formula & space group & case & functional & remark & result \\
\hline
CuSbSe & Pnma & (011) surface & r2SCAN+rVV10 & - & work function 4.86 eV \\
YBr2Cl & C2/m & - & r2SCAN+rVV10 & - & net moment 0.00 μB per atom \\
Sm4HgS2 & Cmcm & - & r2SCAN+rVV10 & 4f moments left out; the magnetic order is undecided & net moment 0.11 μB per atom \\
trigonal Y6MgSi2S14 & P3, trigonal & ion: Mg, by: vacancy, directions: 1 & r2SCAN (on a learned potential's structures, which DFT didn't relax again where its forces were small, with any size correction from that potential's own relaxations) & - & migration barrier for Mg by vacancies along the easiest path 1.18 eV \\